Simulation summary

With r²SCAN on HSE06 geometries, we obtain for a F–P defect pair (F_O–P_Si) in hafnon (HfSiO4) (charge +1, spin 1/2, about Cs symmetry, nucleus: Si with 4 O at 1.62 to 1.65 Å, 2.71 Å from the atom with the most spin) (remark: this charge is never the stable one; the isotropic part lacks core polarization) a ²⁹Si isotropic hf coupling (A_xx + A_yy + A_zz)/3 of 18.0 MHz and a silicon-29 dipolar hyperfine coupling constant (A∥ − A_iso)/2 of -0.92 MHz.

Calculations on Ge-Si bond oxidation in SiGe (modeled as a GeH2F-SiH3 cluster) by peracetic acid (PAA) in aqueous solution (3 additional explicit water molecules, 1 M etchant, stepwise oxidation) with ωB97M-V/C-PCM//B3LYP-D4 (remark: this method missed its lab check) yield a Gibbs free energy of association of the separated reactants into the reactant complex at 25 °C of 23.4 kJ mol⁻¹, a Gibbs free energy of the first transition state (Si-O bond formation) relative to the separated reactants at 25 °C of 92.8 kJ mol⁻¹, a free energy ΔG_int at 25 °C of the reaction intermediate prior to bond scission relative to the free reactants of 78.2 kJ mol⁻¹, a Gibbs energy of the second transition state relative to the separated reactants (Ge-O forms, Ge-Si breaks, O-O breaks and H transfer, 25 °C) of 95.3 kJ/mol and a G_rel of the product complex (25 °C, reference: infinitely separated reactants) of -426.4 kJ mol⁻¹.